DFT results

compound	symmetry	system	functional	result
TiSn2Se6	C2/m	on the lattice of HfSn2Se6	rVV10	density of states within about 0.2 eV of the Fermi level 0.357 states/eV per atom
MgSe2	I4/mcm	-	SOGGA11	density of states within about 0.2 eV of the Fermi level 0.205 states/eV per atom
As1 P2 Sc4 Te1	Cmmm, #65	-	WC	density of states within about 0.2 eV of the Fermi level 0.255 states/eV per atom
Ba1 Ge1 Sr1 Zn1	Amm2, #38	-	HSE06 hybrid DFT	density of states within about 0.2 eV of the Fermi level 0.456 states/eV per atom; mean Fermi velocity 2.286 10⁵ m/s; shear modulus (Hill average) 16.81 GPa; Young's modulus (Hill average) 41.47 GPa; Poisson's ratio (Hill average) 0.234; longitudinal speed of sound in a polycrystal 3.264 km/s
Ag2 Pd2 Sb1 Sn1	P4mm, #99	-	DFT (PBEsol)	density of states within about 0.2 eV of the Fermi level 0.354 states/eV per atom
Cu3 W1	Pmm2, #25	on the lattice of WAl3	HSE06 hybrid DFT	density of states within about 0.2 eV of the Fermi level 0.497 states/eV per atom; mean Fermi velocity 3.781 10⁵ m/s
Ir1 Mo2 Ni1	Pmmm, #47	-	DFT-LDA	density of states within about 0.2 eV of the Fermi level 0.750 states/eV per atom; mean Fermi velocity 3.778 10⁵ m/s
Ga1 Ir1 Mg1	I4mm, #107	+1% biaxial strain in the (001) plane	r2SCAN meta-GGA	density of states within about 0.2 eV of the Fermi level 0.396 states/eV per atom; mean Fermi velocity 3.437 10⁵ m/s; energy relative to the unstrained cell 2.201 meV/atom; mean in-plane stress, positive in tension 2.168 GPa